Q: What does PET-OMAD-S (machine-learned potential) give for monoclinic Hf$_{2}$ZrCN$_{2}$ (C2/m, No. 12) (Immm-type ordering)?
A: The volume is 11.8 Å³ per atom.